According to r²SCAN, the Co2Al9 (111) surface (P21/c) has a r2SCAN-calculated chlorine adsorption energy ΔE_Cl of -1.92 eV, an adsorption energy of OH calculated with the r²SCAN functional of -1.86 eV and a difference in adsorption energy (Cl minus OH) at the r2SCAN level of -0.05 eV.